Simulation summary

At the HSE06 (relaxed in HSE06) level, an O vacancy in amorphous InGaZnO4 of low density (5.53 g/cm³) (mean over sites) (remark: a learned potential made the glass; not checked against measurements) shows an E_a,min (single vacancy hop, q = +2) of 0.69 eV.